Calculated properties

We ran LAK on r2SCAN geometries on an O atom (bonded to 1 In, 1 Ga and 1 Zn; 2.80 Å from the defect) at interstitial H (charge -1; as H on metal; nearest metals Zn at 1.7 Å, In at 1.9 Å, Ga at 2.9 Å, In at 3.1 Å and Ga at 3.5 Å) in non-crystalline InGaZnO$_{4}$ formed by cooling at 270 kelvin per picosecond (remark: such values missed their lab check; a learned potential made the glass; usually not the lowest form at this charge; includes a lasting rearrangement of the glass) and found that its quadrupole coupling C_Q of ¹⁷O is 3.42 MHz.